According to MACE-MPA-0 (machine-learned potential), tetragonal Cr4PtPd2Ni3 intermetallic (space group P4mm, tetragonal) (remark: not the ground state) has a min. optical phonon freq. at Γ (imag. as negative) of 54.97 cm-1. At the HSEsol level, tetragonal La2Ir3CuGa4 intermetallic (space group P-4m2, tetragonal) ((110) in-plane biaxial strain of -1%) shows an electronic DOS in a window of about ±0.2 eV centered on the Fermi energy of 0.578 states/eV per atom and an average in-plane stress (σxx + σyy)/2 (tensile > 0) of -0.385 GPa. At the DFT-r2SCAN level, cubic ZrFeCoIn intermetallic (space group F-43m, cubic) (remark: without LO-TO splitting) shows a highest Γ-point phonon frequency of 235 cm-1. According to PBEsol+DMFT, tetragonal niobium carbide (Nb3C2) (space group P4/mbm, tetragonal) has a calculated bandgap of 0.0 eV. At the OFR2 level, hexagonal NbNi3 intermetallic (space group P63/mmc, hexagonal) (remark: doubtful: it includes the strain energy of another functional's geometry) shows an E − E(P21/m) of 12.74 meV per atom. According to HISS, orthorhombic Ti6CrNi5 intermetallic (space group Cmmm, orthorhombic) has an electronic DOS in a window of about ±0.4 eV centered on the Fermi energy of 0.501 states/eV per atom. At the DFT-r2SCAN level, CSi7 (space group P-4m2) (-3% uniaxial strain along [110]) shows a volume of 17 Å³ per atom. According to DFT-PBEsol, tetragonal MnFe4Pd2Ni intermetallic (space group P4/mmm, tetragonal) (+2.4% [100] uniaxial strain, lateral dimensions fixed) has a calculated bandgap of 0.0 eV.